DFT results

SiH2(NHtBu)2 adsorbed on hydroxylated wurtzite ZnO(0001), with 5.6 bridging OH per nm², molecularly adsorbed at 0.69 per nm² by r2SCAN+rVV10 (remark: the slab has an unscreened polarization field; a bond of the surface opens) → d_min(N_ads-Zn_surf) 2.16 angstrom, d_min(Si_ads-O_surf) 1.71 angstrom, d_min(H_ads-Zn_surf) 1.66 angstrom, shortest hydrogen bond donated by the adsorbate's N-H group, H···O distance 1.82 angstrom, largest Si-H bond length change upon adsorption 0.214 angstrom, largest Si-N bond length change upon adsorption 0.130 angstrom